The (001) surface of LiSc2GaO [P4/mmm] was studied in DFT-r2SCAN, where its surface energy equals 1.42 J/m2.
Within DFT-r2SCAN, a (3 0 1) slab of Au2CaSi [Pnma, no. 62] is found to have a surface energy of 0.84 J/m2.
The (10-10) surface of MnFe4Ga [P3m1] was studied in DFT-r2SCAN, where its surface energy equals 2.00 J/m2.
A (01-12) slab of NZr2 [P-3m1, no. 164] was studied in DFT-r2SCAN, where its surface energy equals 1.87 J/m2.
A (0 1 0) slab of GaMg2N4P [Pmn2_1, no. 31] was studied in DFT-r2SCAN, where its surface energy equals 1.57 J/m2.
Within DFT-r2SCAN, a (0 1 0) slab of Ca3O7Zr2 [Cmc2_1, no. 36] is found to have a surface energy of 1.20 J/m2.
A (0 3 1) slab of Ba2PdSr [Pnma, no. 62] was studied in DFT-r2SCAN, where its surface energy equals 0.35 J/m2.
Within r2SCAN+rVV10, a (1 1 1) slab of OSc3Zr [Cm, no. 8] is found to have a surface energy of 1.68 J/m2.
A (3 1 1) slab of eta-carbide-type OTi3Zn3 was studied in DFT-r2SCAN, where its surface energy equals 1.93 J/m2.
Within DFT-r2SCAN, a (0 0 1) slab of microcline (AlKO8Si3) is found to have a surface energy of 1.23 J/m2.
A (1 1 1) slab of F5SbSr [Pbcm, no. 57] was studied in r2SCAN+rVV10, where its surface energy equals 0.50 J/m2.
A (1 1 0) slab of Ag16Cu8O32P7Pd [P1, no. 1] was studied in DFT-r2SCAN (remark: perhaps lowered by a distortion), where its surface energy equals 0.47 J/m2.
A (11-20) slab of Ce2NiRh3 [R-3m, no. 166] was studied in DFT-r2SCAN, where its surface energy equals 1.46 J/m2.
A (11-21) slab of AlB2-type yttrium diboride was studied in DFT-r2SCAN, where its surface energy equals 1.86 J/m2.
A (10-10) slab of Mg2Y Laves phase was studied in DFT-r2SCAN, where its surface energy equals 0.97 J/m2.
A (2 1 0) slab of westerveldite (iron monoarsenide) was studied in DFT-r2SCAN, where its surface energy equals 1.09 J/m2.
The (210) surface of Be2Ge2AsP3 [C2] was studied in DFT-r2SCAN, where its surface energy equals 1.11 J/m2.
A (1 0 0) slab of Hf2O5Pb [Cmmm, no. 65] was studied in DFT-r2SCAN (remark: perhaps lowered by a distortion), where its surface energy equals 0.85 J/m2.
Within DFT-r2SCAN, a (3 1 1) slab of double perovskite Ba2O6SbY [Fm-3m, no. 225] (remark: may be polar) is found to have a surface energy of 1.50 J/m2.
A (0 0 1) slab of Co5Fe3 [Cmmm, no. 65] was studied in DFT-r2SCAN, where its surface energy equals 2.55 J/m2.
Within DFT-r2SCAN, the (10-1) surface of Sc6As5Te [C2/m] is found to have a surface energy of 0.65 J/m2.
A (1 1 0) slab of Cu2S2Se2SiZn [Pmn2_1, no. 31] was studied in DFT-r2SCAN, where its surface energy equals 0.30 J/m2.
Within DFT-r2SCAN, a (1 0 0) slab of Au2Ho2In [P4/mbm, no. 127] is found to have a surface energy of 1.23 J/m2.
Within r2SCAN+rVV10, a (1 0 1) slab of Bi2LaRh [P4/nmm, no. 129] is found to have a surface energy of 0.81 J/m2.